Relaxed structures from a DFT study of these cases:
- N on O's site with added H near the interface of amorphous SiO2 on amorphous InGaZnO4
- N on O's site near the interface of amorphous SiO2 on amorphous InGaZnO4

They can include metastable forms and reference structures, such as a clean host or a free molecule. Learned potentials proposed many of the starting structures, and made any amorphous part.

A periodic cell (Ga20In20NO149Si35Zn20, charge +4, net moment 1 μB), relaxed in HSE06:
245
Lattice="11 0 0 0 11 0 0 0 26.3236" pbc="T T T"
O 6.813 4.521 0.067
O 7.405 9.896 0.11
Si 9.067 10.042 0.153
O 6.564 1.87 0.48
O 4.546 3.774 0.511
Zn 0.332 5.668 0.482
O 1.408 7.457 0.5
Zn 8.735 2.134 0.616
O 2.169 2.516 0.576
Ga 6.117 0.122 0.723
O 2.055 10.448 0.707
O 9.431 0.418 0.832
In 5.264 5.774 0.848
O 9.399 6.004 0.884
O 9.679 8.881 1.167
O 6.328 7.561 1.306
Ga 0.448 8.524 1.69
Zn 2.996 3.865 1.856
In 8.343 7.352 1.891
In 1.991 1.04 1.99
O 1.028 4.641 2.075
O 9.006 3.235 2.197
Zn 5.221 8.767 2.547
O 5.952 10.617 2.494
O 3.332 8.219 2.623
O 4.432 5.285 2.721
Ga 10.698 3.49 2.79
O 0.344 1.776 2.976
O 10.919 7.282 3.044
O 0.773 9.834 2.997
O 3.246 0.067 3.336
O 3.033 2.644 3.392
O 5.93 2.639 3.379
Zn 7.854 2.47 3.492
Ga 2.508 9.463 3.626
Zn 0.906 5.751 3.746
O 8.101 8.414 3.653
Zn 3.933 6.821 3.826
Zn 7.4 10.203 3.794
Ga 5.623 4.373 3.855
In 10.509 0.228 3.995
O 7.086 5.501 4
In 4.916 0.984 4.061
O 8.539 0.743 4.188
O 10.579 4.366 4.483
O 5.291 8.076 4.544
In 9.94 8.094 4.674
O 2.433 6.208 4.896
Ga 2.496 2.371 5.076
Zn 6.94 7.232 5.096
In 8.666 4.826 5.271
O 6.234 10.845 5.284
O 1.059 1.077 5.531
O 7.736 3.042 5.452
O 4.769 4.49 5.522
O 2.461 9.209 5.46
O 10.115 9.928 5.56
O 3.72 1.25 5.903
O 8.741 6.814 5.857
Zn 5.302 9.265 6.148
O 1.922 3.711 6.179
O 0.216 7.368 6.197
Ga 1.997 7.599 6.181
In 7.739 1.135 6.251
N 0.125 1.553 6.431
Ga 3.163 5.087 6.366
Zn 0.063 3.676 6.658
Ga 5.566 3.779 7.047
In 2.377 10.729 6.974
O 6.476 7.991 7.193
O 9.621 4.78 7.312
O 6.01 2.039 7.354
O 2.983 6.656 7.374
Zn 10.672 9.487 7.363
O 0.152 0.771 7.455
Ga 10.003 6.684 7.468
O 4.343 10.121 7.623
O 6.746 4.967 7.776
Ga 4.649 0.943 7.884
O 3.905 4.133 7.913
O 7.702 10.834 7.876
O 8.731 2.23 8.215
O 9.367 8.313 8.186
Ga 7.67 9.005 8.172
O 1.456 9.234 8.156
O 2.875 1.312 8.474
Ga 8.12 3.971 8.606
Zn 5.844 6.644 8.555
Ga 2.591 3.122 8.719
O 0.397 6.351 8.761
O 0.732 3.418 8.858
Zn 10.381 1.772 9.146
Ga 7.247 1.149 9.246
In 2.308 7.125 9.362
O 4.429 7.648 9.539
O 5.402 0.635 9.614
Ga 10.841 4.889 9.681
O 6.992 3.005 9.873
O 8.979 5.055 9.883
O 6.999 8.955 9.901
In 4.953 9.595 9.909
O 0.07 0.285 10.149
Zn 1.267 9.841 10.06
O 3.47 3.15 10.421
Zn 5.359 3.766 10.585
O 6.129 5.761 10.573
O 8.04 0.548 10.818
O 3.151 5.832 10.765
O 3.127 10.23 10.903
In 3.191 1.234 11.127
O 1.429 8.188 11.106
O 9.848 2.614 11.286
Ga 7.904 5.812 11.263
O 0.511 5.079 11.375
Ga 4.674 6.678 11.37
In 8.341 9.576 11.392
Zn 2.343 4.301 11.605
Ga 10.838 1.105 11.782
O 8.734 7.381 11.761
In 7.839 2.412 11.86
O 1.435 1.988 12.03
O 4.855 8.434 12.111
O 5.716 2.444 12.156
In 0.415 6.919 12.467
Zn 10.469 3.948 12.604
O 7.694 4.485 12.553
O 10.019 10.704 12.685
In 2.824 9.019 12.81
O 4.628 5.626 13.109
O 3.601 1.281 13.195
O 7.653 9.461 13.342
O 5.872 0.119 13.486
Si 5.168 1.575 13.467
O 2.338 6.964 13.452
O 2.415 4.295 13.556
O 10.229 5.602 13.65
Zn 8.591 7.754 13.739
O 10.511 8.337 13.693
Ga 5.787 9.057 13.659
O 1.389 10.246 13.657
Si 10.842 9.904 13.886
O 8.334 1.893 13.964
O 10.829 2.631 14.024
In 6.15 4.328 14.006
Si 3.204 5.673 13.975
In 1.957 2.261 14.127
Zn 7.63 0.145 14.348
O 6.553 7.511 14.433
O 4.118 9.231 14.571
O 5.426 2.558 14.687
Si 9.485 2.55 14.931
Si 9.775 5.464 15.203
O 10.169 10.316 15.318
O 9.034 4.039 15.356
O 3.513 5.717 15.543
O 8.68 6.662 15.49
O 6.476 5.206 15.751
Si 7.012 6.683 15.755
O 2.054 2.086 16.08
O 0.054 5.592 16.133
Si 4.078 9.756 16.134
O 5.42 10.671 16.228
O 9.744 1.692 16.257
O 7.882 10.918 16.413
O 2.762 10.591 16.5
Si 9.524 0.127 16.562
O 4.384 3.762 17.074
Si 3.605 5.157 17.073
O 6.667 7.455 17.109
Si 2.468 1.044 17.213
O 4.271 8.55 17.163
Si 6.484 0.263 17.282
O 6.312 1.85 17.443
O 2.098 4.99 17.639
Si 0.567 5.506 17.662
Si 5.27 7.544 17.941
O 3.814 1.437 18.032
Si 4.955 2.581 17.994
O 4.464 6.159 18.005
O 10.011 10.749 18.023
O 0.51 7.017 18.242
O 1.297 0.932 18.311
O 10.566 4.534 18.483
O 6.45 10.529 18.7
Si 10.888 0.707 19.035
O 10.017 2.057 19.243
O 5.738 8.101 19.384
O 5.33 3.141 19.461
O 2.529 8.148 19.585
Si 10.27 3.568 19.749
Si 1.098 7.394 19.694
Si 5.83 9.641 19.908
O 4.297 9.996 20.3
O 3.036 3.952 20.416
O 0.103 10.987 20.444
O 1.307 6.002 20.467
O 0.101 8.361 20.515
O 0.565 3.502 20.695
Si 4.613 3.872 20.694
O 9.042 4.142 20.674
Si 3.255 8.885 20.84
O 5.118 5.4 20.872
Si 1.699 4.564 21.049
O 6.714 9.856 21.222
Si 0.512 9.709 21.327
O 3.972 7.731 21.74
O 2.096 9.646 21.668
O 4.858 3.055 22.064
Si 4.911 6.462 22.062
Si 8.725 3.993 22.251
O 6.4 6.964 22.41
O 7.434 3.08 22.49
O 1.83 4.782 22.638
O 10.748 9.784 22.731
Si 6.687 10.406 22.753
O 6.001 0.863 22.863
Si 6.029 2.454 22.983
O 10.034 3.4 22.981
O 8.805 8.047 23.022
O 8.437 5.412 23.103
O 8.253 10.629 23.136
O 4.266 5.652 23.343
Si 7.722 6.899 23.281
Si 9.362 9.517 23.461
O 5.976 9.373 23.742
Si 2.832 5.064 23.844
O 5.76 2.893 24.529
Si 10.462 3.355 24.533
O 2.914 3.651 24.651
O 0.653 2.298 24.764
O 2.221 6.258 24.786
O 7.354 6.897 24.889
O 2.91 0.88 24.98
O 2.72 9.029 25.017
O 10.763 4.853 25.128
O 9.659 9.601 25.052
Si 2.194 2.332 25.28
O 9.05 3.059 25.32
In 8.586 5.184 25.516
In 5.949 8.475 25.521
Si 2.627 7.544 25.677
Si 3.064 10.451 25.774
Si 5.873 3.193 26.095
O 4.195 7.245 26.122
O 4.666 10.285 26.241

A periodic cell (Ga20In20NO149Si35Zn20, charge +3, net moment 2 μB), relaxed in HSE06:
245
Lattice="11 0 0 0 11 0 0 0 26.3236" pbc="T T T"
O 6.904 4.496 -0.001
Si 9.333 10.053 0.13
O 4.75 10.244 0.09
O 7.644 9.901 0.209
O 6.722 1.848 0.405
Zn 8.854 2.119 0.54
O 4.665 3.71 0.537
Zn 0.426 5.738 0.532
O 1.564 7.418 0.489
O 9.746 0.496 0.604
Ga 6.299 0.106 0.714
O 2.169 2.438 0.657
O 2.111 10.356 0.778
In 5.406 5.747 0.852
O 9.514 6.013 0.958
O 6.556 7.47 1.15
O 10.015 8.966 1.164
In 8.544 7.57 1.77
Ga 0.93 8.652 1.817
Zn 3.052 3.791 1.87
In 1.948 0.948 2.112
O 1.07 4.642 2.139
O 9.098 3.157 2.173
O 6.097 10.778 2.507
Zn 4.683 9.329 2.644
O 4.378 5.346 2.655
O 2.798 8.385 2.788
Ga 10.727 3.531 2.858
O 0.092 7.433 3.097
O 0.776 10.159 3.07
O 0.516 1.941 3.321
O 3.166 2.454 3.339
O 6.044 2.786 3.271
O 3.536 10.857 3.31
Zn 7.893 2.439 3.418
O 8.178 8.522 3.6
Zn 3.765 6.931 3.657
Ga 5.584 4.471 3.796
Zn 0.861 5.79 3.766
Zn 7.457 10.285 3.849
O 7.05 5.564 3.945
In 5.012 1.156 3.992
Ga 2.294 9.727 4.058
O 8.601 0.867 4.348
O 5.167 8.212 4.304
In 10.649 0.431 4.434
O 10.427 4.428 4.524
In 9.963 8.104 4.686
Zn 6.875 7.367 4.811
O 2.484 6.052 4.861
Ga 2.459 2.17 5.029
O 1.656 0.509 5.314
In 8.52 4.9 5.306
O 6.242 10.896 5.316
O 4.793 4.533 5.478
O 7.374 3.168 5.713
O 2.528 8.957 5.697
O 10.382 9.821 5.676
O 4.107 1.738 5.825
O 8.609 6.922 5.811
Zn 5.11 9.312 5.991
O 1.867 3.561 6.096
O 0.16 7.047 6.115
Ga 1.928 7.309 6.15
Ga 3.181 4.879 6.342
In 7.761 1.155 6.383
N 10.394 1.704 6.636
Zn 0.008 3.758 6.654
Ga 5.757 3.613 6.767
O 6.254 8.026 7.029
In 2.03 10.518 7.108
O 9.45 4.824 7.323
O 2.854 6.396 7.424
Ga 9.926 6.689 7.469
O 4.181 10.166 7.526
Ga 4.369 1.015 7.571
O 10.781 1.046 7.599
O 5.995 1.881 7.585
Zn 10.154 9.685 7.6
O 8.306 10.583 7.619
O 6.561 4.981 7.775
O 3.944 3.897 7.904
Ga 7.521 8.951 7.959
O 2.614 1.256 8.182
O 9.131 8.116 8.313
O 8.371 2.294 8.368
O 0.96 9.36 8.359
Zn 5.739 6.738 8.454
Ga 2.396 3.014 8.587
Ga 7.979 4.096 8.609
O 0.662 3.567 8.658
O 0.289 6.404 8.831
Ga 6.607 1.585 9.39
In 2.241 6.975 9.398
O 4.241 7.707 9.47
O 4.943 0.733 9.648
Zn 9.487 1.321 9.584
Ga 10.791 4.855 9.639
O 6.801 9.169 9.661
In 4.71 9.659 9.743
Zn 4.817 4.198 9.812
O 6.587 3.364 9.97
O 8.95 4.921 9.965
O 3.179 3.036 10.313
Zn 1.023 9.761 10.255
O 6.252 6.205 10.438
O 7.76 0.768 10.601
O 3.457 5.607 10.579
O 10.322 10.75 10.608
O 2.904 10.212 10.902
In 8.342 9.678 10.955
O 1.42 8.031 11.119
In 3.354 1.2 11.197
Ga 7.904 5.889 11.21
O 0.531 5.019 11.328
O 9.728 2.466 11.375
Ga 4.74 6.766 11.357
Zn 2.355 4.29 11.548
O 8.943 7.349 11.65
In 7.642 2.613 11.865
Ga 10.709 1.017 12.085
O 1.383 1.714 12.05
O 5.634 2.107 12.137
O 4.779 8.505 12.091
In 0.201 6.916 12.402
O 7.536 4.62 12.536
Zn 10.501 3.898 12.565
In 2.764 8.949 12.837
O 7.598 9.537 12.853
O 4.582 5.741 13.082
O 3.604 1.091 13.296
O 2.216 6.888 13.415
O 9.917 10.957 13.367
O 2.465 4.217 13.481
Zn 8.526 7.906 13.545
Si 5.165 1.486 13.569
O 10.198 5.527 13.635
Ga 5.773 9.18 13.596
O 10.42 8.36 13.711
O 1.351 10.144 13.729
O 5.947 0.086 13.835
Si 3.143 5.654 13.933
Zn 7.906 0.143 14.026
O 8.233 2.069 13.953
O 10.812 2.628 14.009
In 6.026 4.403 13.993
In 1.953 2.176 14.097
Si 10.847 9.847 14.172
O 6.722 7.76 14.417
O 5.313 2.644 14.648
O 4.098 9.173 14.574
Si 9.46 2.551 14.932
Si 9.789 5.471 15.211
O 9.104 4.03 15.473
O 3.495 5.651 15.495
O 8.717 6.678 15.485
O 6.428 5.378 15.652
Si 7.078 6.808 15.711
O 10.351 10.021 15.708
O 9.744 1.544 16.147
O 2.061 2.058 16.053
O 0.099 5.648 16.107
Si 4.046 9.678 16.145
O 5.384 10.55 16.346
O 7.895 10.811 16.398
O 2.746 10.551 16.493
Si 9.509 0.025 16.656
O 4.422 3.716 17.027
Si 3.647 5.114 17.034
O 6.669 7.539 17.071
Si 2.458 1.01 17.189
O 4.18 8.441 17.152
Si 6.52 0.173 17.277
O 6.304 1.767 17.396
O 2.142 4.968 17.618
Si 0.623 5.518 17.631
Si 5.272 7.521 17.914
O 3.785 1.427 18.029
Si 4.969 2.527 17.957
O 4.541 6.091 17.962
O 1.256 0.888 18.25
O 9.891 10.793 18.181
O 0.604 7.009 18.256
O 10.618 4.555 18.457
O 6.539 10.513 18.744
Si 10.896 0.72 19.074
O 10.066 2.093 19.259
O 5.374 3.116 19.407
O 5.751 8.076 19.357
O 2.628 8.102 19.61
Si 10.35 3.6 19.737
Si 1.177 7.388 19.711
Si 5.901 9.602 19.923
O 4.373 9.971 20.327
O 3.138 4.016 20.406
O 0.217 0.039 20.485
O 1.347 6.023 20.545
O 0.186 8.406 20.476
O 0.669 3.511 20.647
Si 4.715 3.865 20.662
O 9.133 4.158 20.671
O 5.269 5.376 20.865
Si 3.349 8.842 20.864
Si 1.786 4.569 21.061
Si 0.613 9.726 21.325
O 6.759 9.755 21.267
O 2.19 9.617 21.68
O 4.062 7.681 21.762
O 4.969 3.014 22.009
Si 5.014 6.414 22.074
Si 8.831 3.975 22.247
O 7.546 3.045 22.489
O 6.477 6.955 22.459
O 1.927 4.684 22.658
O 10.85 9.783 22.725
O 6.099 0.832 22.832
Si 6.777 10.368 22.78
O 8.905 8.032 22.906
Si 6.128 2.425 22.956
O 10.16 3.406 22.966
O 8.548 5.397 23.047
O 8.352 10.601 23.115
Si 7.856 6.871 23.242
O 4.368 5.554 23.32
Si 9.457 9.477 23.424
Si 2.93 5.005 23.858
O 6.092 9.404 23.86
O 5.815 2.857 24.495
Si 10.573 3.385 24.528
O 2.985 3.627 24.735
O 2.347 6.262 24.72
O 0.739 2.295 24.772
O 7.568 6.892 24.856
O 2.853 9.017 25.049
O 9.742 9.477 25.009
O 2.994 0.845 25.09
O 10.887 4.867 25.154
O 9.141 3.109 25.282
Si 2.254 2.301 25.357
In 8.714 5.21 25.578
In 6.156 8.413 25.592
Si 2.756 7.504 25.664
Si 3.163 10.407 25.86
Si 5.971 3.164 26.061
O 4.308 7.211 26.139

A periodic cell (Ga20In20NO149Si35Zn20, charge +3), relaxed in HSE06:
245
Lattice="11 0 0 0 11 0 0 0 26.3236" pbc="T T T"
O 6.812 4.561 0.036
O 7.451 9.92 0.07
Si 9.121 10.022 0.07
O 6.608 1.894 0.438
Zn 8.797 2.116 0.431
O 4.563 3.768 0.496
Zn 0.349 5.741 0.484
O 1.413 7.515 0.5
O 9.559 0.449 0.55
O 2.164 2.49 0.607
Ga 6.153 0.142 0.674
O 2.049 10.448 0.721
In 5.265 5.794 0.842
O 9.414 6.067 0.886
O 9.72 8.952 1.182
O 6.34 7.598 1.279
Ga 0.505 8.63 1.727
Zn 2.998 3.837 1.883
In 8.366 7.423 1.892
O 9.048 3.251 1.991
O 1.05 4.672 2.039
In 1.981 1.009 2.064
O 6.03 10.665 2.447
Zn 5.183 8.846 2.538
O 3.294 8.237 2.622
Ga 10.701 3.509 2.704
O 4.439 5.291 2.697
O 0.335 1.816 3.003
O 10.973 7.369 3.068
O 0.795 9.935 3.068
Zn 7.872 2.43 3.182
O 3.365 0 3.3
O 6.018 2.714 3.331
O 3.038 2.589 3.407
O 8.125 8.475 3.645
Zn 0.861 5.756 3.741
Ga 2.509 9.471 3.695
Zn 7.496 10.29 3.742
Ga 5.662 4.436 3.834
Zn 3.899 6.824 3.796
In 4.947 1.074 4.001
O 7.136 5.539 3.955
O 8.606 0.907 4.134
In 10.658 0.381 4.305
O 10.474 4.406 4.34
O 5.282 8.094 4.466
In 9.955 8.156 4.702
O 2.454 6.094 4.871
Zn 6.946 7.284 5.042
Ga 2.429 2.261 5.112
O 6.282 10.878 5.209
In 8.686 4.841 5.282
O 4.809 4.534 5.502
O 2.46 9.094 5.498
O 1.26 0.895 5.551
O 9.947 9.974 5.637
O 3.987 1.54 5.837
O 7.447 3.233 5.754
O 8.717 6.853 5.851
Zn 5.214 9.32 6.029
Ga 1.986 7.449 6.121
In 7.79 1.12 6.166
O 1.867 3.635 6.236
O 0.207 7.294 6.155
Ga 3.191 4.949 6.399
Ga 5.843 3.689 6.801
Zn 0.043 3.401 6.992
In 2.155 10.675 6.988
O 6.384 8.034 7.086
N 9.718 1.834 7.232
O 9.587 4.852 7.355
O 2.904 6.528 7.394
O 6.054 1.958 7.505
Ga 9.988 6.778 7.468
Zn 10.376 9.849 7.545
O 4.216 10.153 7.475
Ga 4.49 0.986 7.637
O 10.45 0.847 7.933
O 4.054 4.021 7.946
O 6.662 5.005 7.851
O 7.602 10.88 7.874
Ga 7.547 9.049 8.078
O 9.255 8.376 8.194
O 2.753 1.308 8.302
O 8.852 2.346 8.296
O 1.181 9.422 8.288
Zn 5.786 6.734 8.468
Ga 8.152 4.118 8.561
Ga 2.588 3.086 8.678
O 0.832 3.587 8.851
O 0.303 6.492 8.855
Ga 6.888 1.188 9.163
In 2.281 7.069 9.382
O 4.346 7.677 9.471
O 5.131 0.625 9.6
Ga 10.873 4.93 9.675
Zn 9.761 1.191 9.761
O 6.936 3.063 9.791
Zn 5.201 4.07 9.823
O 6.914 8.957 9.821
In 4.846 9.588 9.883
O 9.021 4.947 9.977
Zn 1.171 9.801 10.213
O 3.476 3.108 10.375
O 6.162 5.887 10.482
O 7.965 0.612 10.593
O 3.281 5.743 10.669
O 10.501 10.615 10.817
O 3.041 10.233 10.947
In 8.509 9.525 11.067
In 3.509 1.224 11.189
Ga 7.903 5.81 11.228
O 1.482 8.087 11.156
O 9.826 2.381 11.423
O 0.564 5.027 11.381
Ga 4.705 6.687 11.375
Zn 2.411 4.276 11.557
O 8.876 7.309 11.666
In 7.71 2.461 11.779
O 1.505 1.74 12.042
O 5.678 2.049 12.112
O 4.849 8.447 12.088
Ga 10.849 0.981 12.219
O 7.597 4.486 12.5
In 0.353 6.89 12.468
Zn 10.506 3.88 12.555
In 2.818 8.98 12.84
O 7.681 9.471 12.95
O 4.639 5.682 13.109
O 3.664 1.05 13.314
O 2.501 4.216 13.509
O 2.299 6.896 13.461
O 9.971 10.947 13.473
Si 5.226 1.437 13.566
O 10.212 5.518 13.627
Zn 8.573 7.81 13.607
Ga 5.838 9.123 13.605
O 10.466 8.325 13.714
O 6.005 0.038 13.803
O 1.387 10.123 13.787
O 8.272 2.03 13.94
O 10.869 2.578 13.982
In 6.119 4.333 13.978
Si 3.205 5.636 13.961
Zn 7.958 0.1 14.069
In 2.047 2.185 14.106
Si 10.885 9.801 14.231
O 6.719 7.676 14.445
O 5.373 2.594 14.643
O 4.142 9.17 14.566
Si 9.512 2.496 14.905
Si 9.82 5.429 15.203
O 9.165 3.976 15.459
O 3.524 5.654 15.528
O 8.736 6.624 15.492
O 6.47 5.29 15.666
Si 7.091 6.732 15.734
O 10.363 9.933 15.769
O 9.803 1.493 16.124
O 2.066 2.03 16.064
O 0.136 5.63 16.083
Si 4.073 9.683 16.133
O 5.385 10.6 16.317
O 7.905 10.822 16.393
O 2.757 10.522 16.513
Si 9.527 10.994 16.665
O 4.404 3.706 17.052
Si 3.646 5.113 17.061
O 6.704 7.456 17.105
O 4.249 8.444 17.133
Si 2.456 0.983 17.203
Si 6.524 0.196 17.261
O 6.306 1.785 17.428
O 2.138 4.982 17.644
Si 0.622 5.543 17.62
Si 5.296 7.504 17.926
O 3.782 1.406 18.046
Si 4.953 2.519 17.982
O 4.535 6.091 17.994
O 0.591 7.054 18.201
O 9.869 10.812 18.206
O 1.248 0.872 18.265
O 10.583 4.613 18.446
O 6.531 10.503 18.71
Si 10.873 0.756 19.081
O 10.056 2.143 19.233
O 5.32 3.112 19.441
O 5.749 8.084 19.368
O 2.591 8.193 19.552
Si 10.293 3.656 19.719
Si 1.155 7.452 19.653
Si 5.89 9.621 19.902
O 4.366 10.004 20.314
O 3.059 3.994 20.433
O 0.153 8.454 20.428
O 0.155 0.096 20.513
O 1.355 6.084 20.475
O 9.054 4.209 20.638
O 0.588 3.594 20.661
Si 4.637 3.865 20.68
Si 3.304 8.902 20.828
O 5.162 5.387 20.869
Si 1.726 4.634 21.048
O 6.767 9.822 21.226
Si 0.561 9.759 21.311
O 2.145 9.673 21.649
O 3.977 7.717 21.723
O 4.895 3.037 22.041
Si 4.918 6.452 22.053
Si 8.75 4.02 22.215
O 7.482 3.069 22.445
O 6.393 6.978 22.407
O 1.831 4.817 22.643
O 10.791 9.752 22.714
Si 6.734 10.396 22.75
O 6.064 0.861 22.849
O 10.093 3.465 22.917
O 8.818 8.026 22.899
Si 6.077 2.455 22.958
O 8.431 5.417 23.067
O 8.303 10.605 23.141
Si 7.735 6.901 23.242
O 4.27 5.645 23.333
Si 9.394 9.459 23.414
O 6.003 9.383 23.745
Si 2.832 5.082 23.857
O 5.797 2.912 24.498
Si 10.482 3.432 24.482
O 2.902 3.674 24.673
O 0.645 2.356 24.769
O 2.233 6.29 24.788
O 7.402 6.931 24.855
O 2.888 0.898 24.987
O 2.732 9.059 25.013
O 9.664 9.415 25.008
O 10.772 4.913 25.118
O 9.03 3.141 25.197
Si 2.181 2.352 25.311
In 8.602 5.236 25.529
In 5.979 8.483 25.525
Si 2.632 7.578 25.684
Si 3.062 10.474 25.788
Si 5.892 3.218 26.068
O 4.204 7.269 26.114
O 4.674 10.316 26.235

A periodic cell (Ga20In20NO149Si35Zn20, charge +2, net moment 1 μB), relaxed in HSE06:
245
Lattice="11 0 0 0 11 0 0 0 26.3236" pbc="T T T"
O 6.885 4.499 0.017
Si 9.314 10.027 0.093
O 4.715 10.256 0.093
O 7.621 9.922 0.189
O 9.776 0.487 0.437
O 6.699 1.849 0.394
Zn 8.841 2.08 0.469
O 4.638 3.717 0.539
Zn 0.433 5.753 0.532
O 1.563 7.432 0.517
Ga 6.263 0.109 0.708
O 2.133 2.42 0.671
O 2.073 10.356 0.791
In 5.406 5.754 0.888
O 9.525 6.001 0.981
O 6.62 7.437 1.133
O 9.993 8.99 1.171
In 8.593 7.558 1.839
Zn 3.019 3.801 1.879
Ga 0.933 8.693 1.858
In 1.876 0.95 2.145
O 9.105 3.105 2.09
O 1.079 4.647 2.111
O 6.068 10.792 2.496
O 4.37 5.368 2.668
Zn 4.631 9.366 2.676
Ga 10.708 3.538 2.814
O 2.739 8.427 2.834
O 0.032 7.449 3.078
O 0.735 10.213 3.105
Zn 7.879 2.433 3.339
O 6.034 2.824 3.265
O 3.506 10.893 3.299
O 0.5 1.978 3.392
O 3.143 2.487 3.356
O 8.16 8.531 3.642
Zn 3.727 6.955 3.66
Ga 5.578 4.504 3.822
Zn 0.812 5.8 3.769
Zn 7.42 10.294 3.844
In 4.975 1.201 3.981
O 7.044 5.594 3.967
Ga 2.247 9.808 4.115
O 8.557 0.875 4.309
O 5.147 8.223 4.281
O 10.357 4.51 4.377
In 10.626 0.523 4.622
In 9.956 8.113 4.714
O 2.453 6.057 4.848
Zn 6.852 7.376 4.859
Ga 2.426 2.218 5.048
O 1.734 0.5 5.337
In 8.546 4.91 5.308
O 6.183 10.926 5.287
O 4.762 4.578 5.491
O 7.352 3.212 5.713
O 2.57 8.974 5.716
O 10.512 9.771 5.701
O 4.107 1.826 5.826
O 8.615 6.928 5.854
Zn 5.069 9.332 5.963
O 1.801 3.571 6.148
O 0.17 7.028 6.107
Ga 1.93 7.334 6.139
In 7.754 1.192 6.341
Ga 3.127 4.884 6.348
N 10.434 1.587 6.626
Ga 5.731 3.634 6.759
Zn 10.922 3.489 6.895
O 6.242 8.015 6.969
In 2.001 10.519 7.158
O 9.459 4.82 7.339
O 2.862 6.421 7.412
Ga 4.369 1.04 7.533
Ga 9.954 6.697 7.476
O 4.196 10.195 7.525
O 8.229 10.577 7.525
O 5.989 1.904 7.572
Zn 10.176 9.779 7.606
O 10.741 0.843 7.707
O 6.531 4.996 7.792
O 3.924 3.916 7.917
Ga 7.532 8.931 7.887
O 2.636 1.259 8.212
O 8.37 2.32 8.326
O 9.178 8.175 8.297
Zn 5.708 6.752 8.423
O 1.108 9.197 8.404
Ga 2.414 3.014 8.633
Ga 7.985 4.12 8.58
O 0.657 3.494 8.805
O 0.289 6.382 8.844
Ga 6.665 1.585 9.342
In 2.22 7.081 9.348
Zn 9.629 1.357 9.443
O 4.258 7.734 9.458
O 6.815 9.138 9.599
O 4.998 0.745 9.665
Ga 10.794 4.858 9.684
In 4.737 9.686 9.69
Zn 4.849 4.232 9.793
O 6.609 3.359 9.961
O 8.948 4.915 9.969
O 3.232 3.052 10.346
Zn 1.073 9.769 10.267
O 6.242 6.188 10.434
O 7.852 0.777 10.526
O 3.436 5.652 10.552
O 10.374 10.731 10.572
In 8.375 9.687 10.846
O 2.95 10.22 10.908
In 3.425 1.205 11.202
Ga 7.903 5.892 11.197
O 1.443 8.045 11.158
O 9.783 2.477 11.349
Ga 4.73 6.78 11.332
O 0.542 5.028 11.365
Zn 2.385 4.329 11.541
O 8.964 7.338 11.622
In 7.694 2.628 11.797
Ga 10.741 1.004 12.014
O 1.422 1.678 12.055
O 4.793 8.492 12.108
O 5.71 2.081 12.157
In 0.221 6.911 12.418
O 7.561 4.619 12.523
Zn 10.524 3.891 12.586
O 7.599 9.554 12.742
In 2.784 8.942 12.833
O 4.592 5.731 13.075
O 3.659 1.096 13.305
O 9.962 10.964 13.331
O 2.229 6.881 13.438
O 2.485 4.207 13.48
Zn 8.536 7.946 13.478
Si 5.222 1.482 13.588
O 10.191 5.531 13.646
Ga 5.795 9.191 13.586
O 10.421 8.367 13.701
O 1.381 10.125 13.761
O 5.997 0.079 13.878
Zn 7.96 0.16 13.856
O 8.273 2.076 13.914
Si 3.16 5.643 13.934
O 10.845 2.645 14.038
In 6.057 4.4 13.968
In 1.975 2.159 14.083
Si 10.864 9.85 14.162
O 6.801 7.827 14.43
O 4.125 9.178 14.579
O 5.362 2.648 14.662
Si 9.476 2.546 14.926
Si 9.792 5.462 15.221
O 9.098 4.021 15.476
O 3.503 5.642 15.5
O 8.744 6.669 15.54
O 6.418 5.428 15.607
Si 7.111 6.835 15.711
O 10.335 10.023 15.685
O 2.085 2.045 16.044
O 9.729 1.534 16.145
O 0.119 5.612 16.103
Si 4.058 9.676 16.148
O 5.38 10.559 16.379
O 2.751 10.537 16.503
O 7.896 10.784 16.47
Si 9.502 0.014 16.655
O 4.441 3.714 17.032
Si 3.663 5.11 17.034
O 6.679 7.546 17.078
Si 2.475 1.003 17.184
O 4.184 8.432 17.151
Si 6.525 0.171 17.306
O 6.321 1.769 17.42
O 2.161 4.963 17.631
Si 0.636 5.495 17.627
Si 5.28 7.519 17.914
O 3.799 1.423 18.029
Si 4.98 2.524 17.963
O 4.557 6.086 17.966
O 9.937 10.767 18.167
O 1.284 0.896 18.259
O 0.592 6.986 18.256
O 10.634 4.527 18.452
O 6.511 10.527 18.785
Si 10.919 0.703 19.067
O 10.078 2.068 19.25
O 5.362 3.112 19.419
O 5.743 8.075 19.363
O 2.605 8.09 19.611
Si 10.351 3.574 19.729
Si 1.157 7.372 19.711
Si 5.877 9.597 19.943
O 4.345 9.952 20.346
O 3.122 4.007 20.433
O 0.229 0.024 20.482
O 0.163 8.392 20.471
O 9.114 4.119 20.641
O 1.328 6.013 20.553
O 0.658 3.499 20.66
Si 4.699 3.851 20.677
O 5.257 5.359 20.88
Si 3.324 8.819 20.873
Si 1.767 4.562 21.081
Si 0.593 9.707 21.328
O 6.727 9.749 21.293
O 2.165 9.584 21.697
O 4.028 7.652 21.766
O 4.955 2.99 22.017
Si 4.989 6.396 22.087
Si 8.812 3.954 22.221
O 7.536 3.013 22.473
O 6.442 6.955 22.467
O 1.901 4.694 22.679
O 10.818 9.771 22.721
O 8.875 8.012 22.842
Si 6.753 10.354 22.808
O 6.08 0.82 22.873
O 10.149 3.409 22.944
Si 6.117 2.416 22.969
O 8.519 5.385 22.977
O 8.331 10.58 23.134
Si 7.841 6.846 23.212
O 4.347 5.534 23.33
Si 9.425 9.436 23.411
Si 2.909 4.997 23.883
O 6.069 9.383 23.88
O 5.806 2.881 24.496
Si 10.548 3.407 24.511
O 2.957 3.612 24.747
O 0.704 2.311 24.772
O 2.351 6.253 24.759
O 7.582 6.869 24.828
O 9.689 9.358 24.996
O 2.947 0.837 25.091
O 10.863 4.886 25.141
O 2.834 9.013 25.064
O 9.104 3.136 25.244
Si 2.213 2.291 25.372
In 8.698 5.219 25.618
In 6.187 8.395 25.613
Si 2.755 7.508 25.698
Si 3.129 10.406 25.877
Si 5.948 3.174 26.07
O 4.311 7.224 26.171
